Task: estimate the r²SCAN result for the (010) surface of Fe2Pt3Al (Cmmm) (5.8 Å film) (remark: doubtful: it includes the strain energy of another functional's geometry).
Answer: surface energy per unit area 1.9 J/m2

Task: estimate the HSE06 result for the (11-20) face of ordered Hg0.75Zn0.25Se0.5Te0.5 (R3m, #160) (6.6 Å thick).
Answer: ionization potential (IP) 5.6 eV

Q: What does r²SCAN give for AlGa3P2NAs (Pm, #6)?
A: The mass density is 4.370 g cm⁻³, the average nearest-neighbor distance ⟨dNN⟩ is 2.182 angstrom, the a-axis length is 6.100 angstrom, the lattice parameter b is 3.720 angstrom, the cell length c is 6.481 angstrom and the angle β between the conventional lattice vectors a and c is 90.29 deg.

Task: estimate the MS1 result for Ga8As5SeSb2 (P1, #1) (small pair separation) (remark: doubtful: it includes the strain energy of another functional's geometry).
Answer: pair interaction energy E_int (negative values indicate attraction) 0.187 eV

Task: estimate the PET-MAD-S 1.6 (machine-learned potential) result for Pt_Mg× in Ga3Pt4MgSr2 (P-4m2, #115) (pure-element reservoirs, 40-atom supercell).
Answer: defect formation energy 0.7 eV

Q: What does GFN1-xTB (tight binding) give for ordered In0.25Al0.25Ga0.5As0.5P0.5 (Pm, #6)?
A: The V/N is 23 Å³ per atom.

Task: estimate the r²SCAN+rVV10 result for a neutral Ni vacancy in CaSc4NiO8 (R3m) (56-atom cell).
Answer: calculated widest band gap in the vicinity of the Fermi level 1.093 eV and calculated energy separation between the highest filled and lowest empty states 0.855 eV

Task: estimate the PBE0 result for ordered Ba0.5Sr0.5Zr0.5Ti0.5O3 (F-43m, #216).
Answer: calculated band gap 4.7 eV

Q: What does r²SCAN+rVV10 give for Zn_Pt (next to 4 Mn and 8 Pt) in Pt6MnY (P4/mmm, #123) (site fraction 1/24) (remark: doubtful: it includes the strain energy of another functional's geometry)?
A: The substitutional energy is -0.7 eV.

Task: estimate the r²SCAN+rVV10 result for the (100) surface of Na4InBr5 (I4/m) (14.4 Å film).
Answer: calculated band gap 2.3 eV

Task: estimate the r²SCAN result for V_Te× (site 2 of 4) in NbZr2HfTe8 (P-1, #2) (24 atoms/cell).
Answer: density of states within about 0.4 eV of the Fermi energy 0.391 states/eV per atom

Q: What does HISS give for PbSn3La4O4 (I4mm, #107)?
A: The calculated band gap is 0.0 eV.

Q: What does HSE06+D3(BJ) give for a nanosheet of ordered AuBr0.5I0.5 (P4_2cm, #101) (1 layer thick) (remark: doubtful: it includes the strain energy of another functional's geometry)?
A: The formation energy per atom is -0.1 eV atom⁻¹.

Q: What does r²SCAN+D3(BJ)-ATM give for As_Ta× in Nb5TaAsP5 (P1, #1) (pure-element reservoirs, 48-atom supercell)?
A: The defect formation energy is 4.8 eV.

Q: What does HSE06 give for AuIn2 (P31m)?
A: The density of states within about 0.4 eV of the Fermi energy is 0.343 states/eV per atom.

Q: What does PBEsol give for the (010) face of Nb3Ta10 (P-1, #2) (16.2 Å thick)?
A: The work function is 3.9 eV.

Task: estimate the WC result for the (100) face of ordered In0.8Ga0.2As (I-4, #82) (19.0 Å thick).
Answer: ionization potential (IP) 4.5 eV

Q: What does r²SCAN give for Br_Cl in elpasolite UNaCs2Cl6 (site fraction 1/18)?
A: The total spin moment per cell is 9 Bohr magnetons and the highest spin moment of any atom is 2.694 Bohr magnetons.

Q: What does PBEsol give for V_Ge× (site 3 of 5) in SnGe11 (P31m, #157) (germanium-rich, 36 atoms/cell)?
A: The defect formation energy is 1.8 eV.

Q: What does LDA give for Zr3SSe5 (Cm, #8)?
A: The calculated band gap is 0.4 eV.

Task: estimate the PBEsol result for ordered Na1.5Li0.5CuAs (Pm, #6).
Answer: VRH shear modulus G 19.27 GPa, Young's modulus (Voigt–Reuss–Hill average) 48.79 GPa, energy relative to the composition-weighted average of Na2CuAs and Li2CuAs in their Cmcm forms 21.66 meV per atom, VRH Poisson's ratio 0.266, longitudinal wave velocity of the polycrystalline aggregate 4.009 km/s and speed of sound (shear waves, polycrystal) 2.264 km/s

Q: What does PBEsol give for V_Au× in Cu3Au (I4/mmm, #139) (32 atoms/cell)?
A: The density of states within about 0.4 eV of the Fermi energy is 0.308 states/eV per atom.

Q: What does PBEsol give for Al6Rh6SiGe2 (R-3, #148)?
A: The bulk modulus B is 173 GPa.

Q: What does r²SCAN+rVV10 give for Si_Al (site 1 of 5) in Al5Ag4Ni (Pm, #6) (site fraction 1/20)?
A: The density of states within about 0.4 eV of the Fermi energy is 0.267 states/eV per atom.

Q: What does LDA give for Mg_Al in ordered Ga0.75Al0.25P0.5As0.5 (Amm2, #38) (site fraction 1/4)?
A: The calculated widest band gap in the vicinity of the Fermi level is 0.867 eV and the calculated energy separation between the highest filled and lowest empty states is 0.000 eV.

Task: estimate the r²SCAN result for As substituting for Ge (site 3 of 5) in Sn6Ge5Si5 (P3m1) (1 in 15).
Answer: a-axis length 4.197 angstrom, cell length c 27.61 angstrom, mean dopant-site bond length (CN = 4) 2.669 angstrom and volumetric strain based on volume per atom 0.290 %

Q: What does r²SCAN+SOC give for V_Mg× (next to 4 Ag and 4 Mg) in AgLaMg2 (F-43m, #216) (64 atoms/cell)?
A: The density of states within about 0.4 eV of the Fermi energy is 0.608 states/eV per atom.

Q: What does HSE06 give for the (110) face of Zn4AgPd5 (P4/mmm, #123) (8.2 Å thick) (remark: doubtful: it includes the strain energy of another functional's geometry)?
A: The surface energy per unit area is 1.3 J/m2.

Q: What does PBEsol give for MoCoGe (Pnma)?
A: The V/N is 13 Å³ per atom.

Q: What does PET-MAD-S 1.6+D3(BJ) (machine-learned potential) give for SbSeCl (C2/m, #12)?
A: The formation energy per atom is -0.6 eV atom⁻¹.

Task: estimate the HSE06 result for a neutral Cu vacancy in Pd6CuGa (P4/mmm) (32-atom cell, from the pure elements) (remark: doubtful: it includes the strain energy of another functional's geometry).
Answer: defect formation energy 1.7 eV

Task: estimate the PBEsol result for InZn2LaMg (I-4m2, #119).
Answer: density of states within about 0.4 eV of the Fermi energy 0.567 states/eV per atom